Computed values

Y3Pd2Mg in P4/mmm; SG4; cell volume per atom 22.7 Å³ per atom